Calculated properties

* ScZr2P in Cmcm: PET-MAD-S 1.6 (machine-learned potential) lowest zone-center optical phonon frequency (negative if imaginary) 105.6 cm⁻¹
* YRhAu2 in I4/mmm: PET-OMat-S (machine-learned potential) lowest zone-center optical phonon frequency (negative if imaginary) 78.31 cm⁻¹
* MgGa2 in I4/mmm: GAM lowest zone-center optical phonon frequency (negative if imaginary) 123.2 cm⁻¹
* SrCa4O5 in C2/m: SevenNet-0 (machine-learned potential) lowest zone-center optical phonon frequency (negative if imaginary) 124.1 cm⁻¹
* Pb2CdSe2Te in P-3m1: MACE-MPA-0 (machine-learned potential) lowest zone-center optical phonon frequency (negative if imaginary) 33.47 cm⁻¹
* FeIn2Se4 in I-42m: PET-OMat-S (machine-learned potential) lowest zone-center optical phonon frequency (negative if imaginary) 60.25 cm⁻¹
* Hf2NiCu3Ga2 in P3m1: DFT-PBEsol lowest zone-center optical phonon frequency (negative if imaginary) 92.49 cm⁻¹
* Ag3Cu4 in I4/mmm: EAM (force field) lowest zone-center optical phonon frequency (negative if imaginary) 63.59 cm⁻¹
* Mg2GeSe4 in I-42m: DFT-PBEsol lowest zone-center optical phonon frequency (negative if imaginary) 59.89 cm⁻¹, mean electronic dielectric constant ε∞ 5.642, orientationally averaged refractive index in the long-wavelength limit 2.375, birefringence (ne − no) 0.024
* Sc2BiS in R-3m: DFT-PBEsol lowest zone-center optical phonon frequency (negative if imaginary) 127.8 cm⁻¹
* Y4RuNi3 in P4/mmm: PET-OMat-S (machine-learned potential) lowest zone-center optical phonon frequency (negative if imaginary) 47.31 cm⁻¹
* BaSr2Ga2Si2 in Immm: DFT-PBEsol lowest zone-center optical phonon frequency (negative if imaginary) 72.83 cm⁻¹